Simulation summary

According to r²SCAN+rVV10, from the optical spectrum, KTlGe [P4_2/mmc, No. 131] has a Drude plasma frequency of 6.41 eV. According to r²SCAN+rVV10, from the optical spectrum, CaY2Te3 [P6_3/mmc, No. 194] has a Drude plasma frequency of 3.08 eV. According to r²SCAN, from the optical spectrum, LiPtBi [F-43m, No. 216] has a Drude plasma frequency of 6.49 eV. At the PBEsol, from the optical spectrum level, CaTl2Pb [P4/mmm] (wavelength: 532, thickness: 10) shows a Drude plasma frequency of 7.35 eV. At the r²SCAN, from the optical spectrum level, NaCu2Se2 [P4_2/m, No. 84] (wavelength: 633, thickness: 10) shows a Drude plasma frequency of 2.36 eV. At the PBEsol, from the optical spectrum level, MgPdSn [P63mc] (wavelength: 633, thickness: 10) shows a Drude plasma frequency of 6.60 eV. At the r²SCAN+rVV10, from the optical spectrum level, Li3TlN [P3m1, No. 156] shows a Drude plasma frequency of 4.04 eV. At the r²SCAN, from the optical spectrum level, Li2ZnGe3 [P3m1] shows a Drude plasma frequency of 2.80 eV. At the r²SCAN, from the optical spectrum level, Pd5HgSe [P4/mmm, No. 123] shows a Drude plasma frequency of 2.96 eV. According to r²SCAN, from the optical spectrum, LiMg2In2 [Immm, No. 71] has a Drude plasma frequency of 7.50 eV. At the r²SCAN+rVV10, from the optical spectrum level, AuAlSi [F-43m] shows a Drude plasma frequency of 4.91 eV. At the PBE, from the optical spectrum level, MgPt4In4 [R-3m, No. 166] (wavelength: 633, thickness: 10) shows a Drude plasma frequency of 5.48 eV. At the PBEsol, from the optical spectrum level, half-Heusler MgAuSn (wavelength: 633, thickness: 10) shows a Drude plasma frequency of 6.63 eV. According to r²SCAN, from the optical spectrum, Zr2SeS2 [Cc, No. 9] has a Drude plasma frequency of 3.69 eV. At the r²SCAN, from the optical spectrum level, Li18Cu12P13 [R3, No. 146] (wavelength: 633, thickness: 10) shows a Drude plasma frequency of 3.36 eV. According to PBEsol, from the optical spectrum, CaZn2Ga2 [I4/mmm, No. 139] (wavelength: 633, thickness: 10) has a Drude plasma frequency of 6.37 eV. At the r²SCAN+rVV10, from the optical spectrum level, NiAs-type PtSb shows a Drude plasma frequency of 6.54 eV. At the r²SCAN, from the optical spectrum level, LiRuO2 [Pnnm, No. 58] shows a Drude plasma frequency of 3.67 eV. At the r²SCAN, from the optical spectrum level, Rh2InSn2 [P-3m1, No. 164] shows a Drude plasma frequency of 4.34 eV. At the r²SCAN+rVV10, from the optical spectrum level, RbAu2 [P6/mmm, No. 191] shows a Drude plasma frequency of 4.32 eV. At the r²SCAN, from the optical spectrum level, Li2ZnAl2 [R-3m] shows a Drude plasma frequency of 5.86 eV. At the PBE, from the optical spectrum level, PtAlSi [Pnma, No. 62] (wavelength: 633, thickness: 10) shows a Drude plasma frequency of 6.08 eV. According to r²SCAN, from the optical spectrum, KCuTe2 [P4/nmm, No. 129] (wavelength: 633, thickness: 10) has a Drude plasma frequency of 5.30 eV. At the r²SCAN, from the optical spectrum level, Zr4ON4 [I4/m, No. 87] shows a Drude plasma frequency of 4.59 eV.